formula & space group & case & theory & calculated direct band gap [eV] \\
\hline
orthorhombic SrSi$_{6}$N$_{8}$ & Imm2 & - & GLLB-SC & 5.967 \\
perovskite KZnF3 & Pm-3m & -2.25% uniaxial strain along [001] & HSE06@PBE & 7.959 \\